First-principles data

Q: What does HSE06 + one-dimensional multiphonon theory give for the tin-vacancy pair (Sn_Ga–V_N) in wurtzite GaN (net spin 0 μB at charge +2 and 1 μB at charge +1) (remark: from an extrapolated curve; such values missed their lab check badly, and real capture can be far faster)?
A: The direct multiphonon capture cross-section at 300 K (electron capture at charge +2) is 3.9e-14 cm², the direct multiphonon capture cross-section at 150 K (electron capture at charge +2) is 8.9e-14 cm², the direct multiphonon capture cross-section at 450 K (electron capture at charge +2) is 2.3e-14 cm², the direct multiphonon capture coefficient at 300 K (electron capture at charge +2) is 1e-06 cm³/s and the activation energy of the capture cross-section near 300 K (electron capture at charge +2) is -0.03 eV.

Q: What does rev-vdW-DF2 give for Hf(N(CH3)2) adsorbed on Si-terminated HfSi(210) (axes b < c < a)?
A: The C-N bond length within the adsorbate is 1.46 Å and the Hf-H bond length within the adsorbate is 2.30 Å.

Task: estimate the HSE06+D3(BJ)//r2SCAN+rVV10 result for a 4-atom Ni cluster on bare α-Al2O3(0001) (unreacted with the surface) (remark: the same calculation in r2SCAN+rVV10 missed its lab check; the flat form isn't level).
Answer: energy of the heaped or upright form less the flat-lying form 0.90 eV

Q: What does CCSD(T)//ωB97X-D3(BJ) give for the gas-phase dissociative ionization e⁻ + HfHCl → HfH⁺ + Cl + 2 e⁻ (remark: not checked against measurements)?
A: The thermochemical threshold energy at 0 K is 11.98 eV.

Task: estimate the optB88-vdW//rev-vdW-DF2 result for the reaction Ru(C6H6)(chd)* + O* → Ru(cyclo[CCHCHCHCHCH])(chd)* + OH* on Ru(0001) precovered with 5.0 O per nm² (1.59 nm² cell, chd: 1,3-cyclohexadiene) (remark: the same calculation in rev-vdW-DF2 missed its lab check on clean surfaces' barriers; the barrier may be too high, as the path starts above the reactants' lowest state; a lower path, on which other bonds change too, may exist).
Answer: activation barrier from the separately adsorbed reactants 1.71 eV

Task: estimate the HSE06 on r2SCAN geometries result for an O atom (bonded to 2 In and 1 Ga; 3.30 Å from the defect) at an O vacancy (charge 0; the missing O was bonded to 1 In, 2 Ga and 1 Zn; nearest metals Ga at 1.5 Å, Zn at 1.7 Å, Ga at 2.4 Å, In at 2.5 Å and In at 3.5 Å) in non-crystalline InGaZnO4 formed by cooling at 270 kelvin per picosecond (remark: such values missed their lab check; a learned potential made the glass).
Answer: quadrupole coupling C_Q of ¹⁷O 5.44 MHz

Q: What does r²SCAN give for a substitutional nickel impurity (Ni_Cu) in cubic Cu (space group Fm-3m) (108-site supercell)?
A: The Bader charge of Ni is -0.06 e, the shortest Ni-Cu distance is 2.52 Å, the displacement of Ni off the lattice site is 0.00 Å, the coordination number of Ni is 12, the relaxation volume is -1.1 Å³ and the isotropic value of the elastic dipole tensor is -1.1 eV.

Task: estimate the scalar-relativistic Hartree-Fock result for an isolated pair of neutral O and Na atoms (lowest electronic state found, classical scattering by the repulsive part of the potential, by centre-of-mass energy) (remark: not checked against measurements).
Answer: momentum-transfer cross section (at 100 eV) 1.69 Å², momentum-transfer cross section (at 300 eV) 0.874 Å², momentum-transfer cross section (at 1000 eV) 0.381 Å² and momentum-transfer cross section (at 3000 eV) 0.140 Å²

Task: estimate the r2SCAN+rVV10 with HSE06 band edges result for interstitial nitrogen (N_i) in cubic ZnTe (zinc telluride) (space group F-43m) (remark: a lower state may be missing; spin-orbit coupling matters here, and is left out).
Answer: transition level above valence band (+1/0) 0.35 eV, transition level below conduction band (+1/0) 1.98 eV, transition level above valence band (0/-1) 1.03 eV and transition level below conduction band (0/-1) 1.29 eV

Task: estimate the vdW-DF2 result for atomic Cl adsorbed on bare Rh(111) (coverage 1.01 per nm²) (remark: the same calculation in r2SCAN+rVV10 missed its lab check).
Answer: adsorption energy (negative if bound) -3.02 eV and adsorption energy (against half a free Cl2 molecule) -1.88 eV

Task: estimate the binary-encounter-Bethe (BEB) theory on Hartree-Fock orbitals with an ωB97M-V threshold result for gaseous ZnH(NiPr2) (name: (diisopropylamido)hydridozinc) (remark: not checked against measurements).
Answer: peak total electron-impact ionization cross section 21.1 Å² and electron energy at the peak of the ionization cross section 78 eV

Task: estimate the transition-state theory on ωB97M-V//PBE0-D3(BJ) result for the gas-phase reaction La(iPr-amd)3 + H2O → La(OH)(iPr-amd)2 + HiPr-amd (iPr-amd: N,N'-diisopropylacetamidinato) (remark: not checked against measurements; the saddle lies below the separated products; the reactants first form a complex; the barrier from the reactants' complex may be much higher).
Answer: log10 of the rate per molecule in s⁻¹ under 100 Pa of the co-reactant (300 °C) 6.9 and log10 of the rate per molecule in s⁻¹ under 100 Pa of the co-reactant (400 °C) 6.1